First-principles data

Calculations on NaO3W in Im-3 with r2SCAN meta-GGA yield a density of 7.37 g/cm³, an energy above competing phases of -2 meV/atom, a cohesive energy of 5.81 eV/atom and a states at Fermi level of 0.21 per eV per atom.